Calculated properties

a-InZnO (In:Zn = 1:1), Zn atom (bonded to 4 O; 2.62 Å from the defect) at interstitial H (charge -1; as a hydroxyl; nearest metals Zn at 2.5 Å, Zn at 2.6 Å, Zn at 2.7 Å, In at 2.9 Å and Zn at 3.2 Å) / r²SCAN (remark: not checked against measurements; a learned potential made the glass; it may ionize in a larger cell; metals trap two of the electrons, and in HSE06 such forms are almost never as stable as charge +1; without the cell's charged background, about 0.2 eV higher per unit of positive charge; with the core hole its sign may differ) / initial-state Zn 1s binding-energy shift (relative to its element's mean in the defect-free film) -0.05 eV / initial-state Zn 1s binding-energy shift (relative to the same atom without the defect) -0.49 eV
amorphous oxide with a metal composition of In:Ga:Zn = 1:3:6, O atom (bonded to 1 Ga and 3 Zn; 3.27 Å from the defect) at an O vacancy (charge 0; the missing O was bonded to 1 Ga and 2 Zn; nearest metals Zn at 1.3 Å, Ga at 1.6 Å, Ga at 2.8 Å, Zn at 2.9 Å and Zn at 3.4 Å) / HSE06 on r2SCAN geometries (remark: such values missed their lab check; a learned potential made the glass) / quadrupole coupling C_Q of ¹⁷O 4.85 MHz
a-GaZnO (Ga:Zn = 5:1), O atom (bonded to 2 Ga and 1 Zn; 2.51 Å from the defect) at an O vacancy (charge +2; the missing O was bonded to 3 Ga; nearest metals Ga at 2.2 Å, Ga at 2.5 Å, Ga at 2.6 Å, Ga at 3.1 Å and Zn at 3.1 Å) / r²SCAN (remark: not checked against measurements; a learned potential made the glass; without the cell's charged background, about 0.2 eV higher per unit of positive charge; with the core hole its sign may differ) / initial-state O 1s binding-energy shift (relative to its element's mean in the defect-free film) -0.13 eV / initial-state O 1s binding-energy shift (relative to the same atom without the defect) 0.51 eV
(110) surface of molybdenum with a 2×1 superstructure of oxygen in threefold hollows at half-monolayer coverage, C atom (in C6H16NSi; bonded to 3 H and C; one of 4 alike) of reacted SiH3(NiPr2) (split into C6H16NSi (on O) and H (on Mo)), coverage 0.89 per nm² / PBEsol ΔSCF on r2SCAN+rVV10 geometries (remark: not checked against measurements; other products may be lower; the hole is probably overscreened in this small cell) / core-level C 1s binding-energy shift (relative to C bonded to 3 H and C in gaseous SiH3(NiPr2), after adding the adsorbate-free surface's work function) 0.10 eV